According to r2SCAN meta-GGA, Cu4CrTe4 in #121 has a formation energy of -0.1 eV/atom.

At the r2SCAN meta-GGA level, Mg3PdAu2 in #123 shows a colour CIELAB (L*) of 92, a colour CIELAB (a*) of 0.00, a colour CIELAB (b*) of 1 and a colour CIELAB (C*) of 2.

At the HSE06 hybrid DFT level, NiNb2Te2O10 in #2 shows a sizes of the largest moments within atomic spheres (Ni) of 1.73 μB.

According to r2SCAN meta-GGA, Ba2RhPtIn4 in #38 has a states at Fermi level with spin-orbit coupling of 0.45 per eV per atom.

At the r2SCAN meta-GGA level, Y2MnRu3 in #166 shows a permittivity at 633 nm (ε1) of -7.6 and a permittivity at 633 nm (ε2) of 27.

According to r2SCAN meta-GGA, ScZr2Ni4Ge4 in #71 has a plasma frequency of 2.29 eV, a rms Fermi velocity of 2.29 ×10⁵ m/s, a resistivity times mean free path of 26.6 ×10⁻¹⁶ Ω m², a lowest plasma frequency of 1.60 eV, a highest plasma frequency of 2.64 eV and a resistivity times mean free path along best axis of 19.2 ×10⁻¹⁶ Ω m².

At the r2SCAN meta-GGA level, CaYPd in #12 shows an elastic constant (C11) of 86.5 GPa, an elastic constant (C12) of 35.3 GPa, an elastic constant (C13) of 31.1 GPa, an elastic constant (C22) of 86.7 GPa, an elastic constant (C23) of 33.2 GPa and an elastic constant (C33) of 67.1 GPa.

According to r2SCAN meta-GGA, Mg8CuZn2 in #12 has a nearest neighbours (Mg–Cu) of 2.67 Å and a nearest neighbours (Mg–Zn) of 2.75 Å.

At the r2SCAN meta-GGA level, Th2Al in #140 shows a bulk modulus of 70 GPa.

At the r2SCAN+rVV10 level, SrCa2Te3 in P-3m1 shows an electron density of states mass of 0.94 m_e, an effective density of conduction states at 300 K of 2.3e+19 per cm³, a distance to the next conduction band of 1.37 eV, a hole mass of 0.61 m_e, a hole density of states mass of 0.84 m_e and an effective density of valence states at 300 K of 1.9e+19 per cm³.

At the r2SCAN+U level, FeAlCrO4 in C2/c shows a magnetisation of 0.16 T.

At the r2SCAN+U level, PbMnNpO5 in #2 shows a mean electron effective mass of 3.70 m_e.